Ho$_{2}$Zn(SO$_{4}$)$_{2}$(TeO$_{3}$)$_{2}$ [P-1, triclinic] / HSE06 (remark: 4f levels left out) / calculated energy band gap 5.86 eV
BaYHO$_{2}$ [Imma, orthorhombic] / r²SCAN / calculated energy band gap 3.63 eV